Calculated properties

Task: estimate the harmonic transition-state theory on r2SCAN+rVV10//rev-vdW-DF2 result for the reaction AlH3(N(CH3)3)* → AlH2(N(CH3)3)* + H* on Mo(110) precovered with 2.9 (CH3)3CN per nm² (cell cross-section 1.75 nm^2) (remark: the same calculation in rev-vdW-DF2 missed its lab check on clean surfaces' barriers; may be too fast, as any rise to the separated fragments isn't counted).
Answer: log₁₀ of the reaction probability per gas-surface collision at 300 °C, without blocking by the layer 0.0

Task: estimate the harmonic transition-state theory on optB88-vdW//rev-vdW-DF2 result for the reaction Ru(Me-amd)2(CO)2* → Ru(Me-amd)2(CO)* + CO* on Ru(10-15) precovered with 1.8 Me-amd per nm² (1.69 nm² cell, Me-amd: N,N'-dimethylacetamidinate) (remark: the same calculation in rev-vdW-DF2 missed its lab check on clean surfaces' barriers; any barrier to entering the layer is left out; may be too fast, as any rise to the separated fragments isn't counted).
Answer: log₁₀ of the reaction probability per gas-surface collision at 300 °C, without blocking by the layer 0.0